We ran r²SCAN shifted to the HSE06 gap on AuScS2 [C2/c] and found that its zero-frequency electronic refractive index is 2.72, its electronic dielectric constant is 7.38, its index of refraction n for 589 nm light is 3.04, its birefringence in the long-wavelength limit is 0.272, its birefringence at 589 nm is 0.354 and its direct optical absorption onset E_onset at 1 μm⁻¹ is 2.55 eV. We ran r²SCAN shifted to the HSE06 gap on Ca2HgAsP [Cmc21] and found that its refractive index at 589 nm for light polarized along a is 3.72, its refractive index n along [010] at λ = 589 nm is 3.86 and its refractive index nc at 589 nm is 3.77. We ran r²SCAN shifted to the HSE06 gap on Y2InSbO7 [Imma] and found that its zero-frequency electronic refractive index is 1.94, its electronic dielectric constant is 3.76, its index of refraction n for 589 nm light is 1.97, its birefringence in the long-wavelength limit is 0.002, its birefringence at 589 nm is 0.002 and its V-number is 41. We ran DFT-r2SCAN on La3AcRu [C2/m] and found that its lanthanum 5d density of states at the Fermi energy per eV per lanthanum atom is 1.08, its lanthanum 4f density of states at the Fermi energy per eV per lanthanum atom is 0.079, its actinium 6d density of states at the Fermi energy per eV per actinium atom is 1.05, its actinium 5f density of states at the Fermi energy per eV per actinium atom is 0.13 and its ruthenium 4d density of states at the Fermi energy per eV per ruthenium atom is 0.19. When Sr3CaGa2 [Immm] is calculated with DFT-r2SCAN, the calculated bandgap energy is 0.00 eV. When Mg3CdO4 [Cmmm] is calculated with DFT-HSE06, the calculated bandgap energy is 4.00 eV. When SrPd2Ag [R-3m] is calculated with DFT-r2SCAN, the compression modulus is 90 GPa. We ran r²SCAN+rVV10 on RbCaBiCl6 [P-31c] and found that its average electron effective mass is 4.00 mₑ. When Sr2PbSnSe4 [P2/m] is calculated with r²SCAN+rVV10 shifted to the HSE06 gap, the index of refraction at 589 nm for light polarized perpendicular to the ab-plane is 3.13, the refractive index at 589 nm for light polarized along a is 3.22 and the refractive index n along [010] at λ = 589 nm is 3.22. When Ba2SiTe5 [Pnma] is calculated with r²SCAN+rVV10, the volume is 35.2 Å^3/atom. We ran DFT-r2SCAN on Cm3CoAl3Ge2 [P-62m] and found that its unscreened Drude plasma energy is 2.35 eV, its smallest principal value of unscreened ħω_p is 2.13 eV, its lowest plasmon energy ħω_pl is 15.08 eV, its solar absorptance of an opaque sample is 49 %, its visible light transmittance of a 10 nm film is 19 % and its hyperbolic window width is 0.00 eV. We ran r²SCAN + spin-orbit coupling on Ag3CuI4 [I-42m] and found that its SOC-induced split-off energy of the valence band is 0.43 eV, its SOC-induced valence-band spin splitting is 0.00 meV, its spin-splitting coefficient αVB is 0.07 eV Å and its spin splitting of the conduction band is 0.00 meV.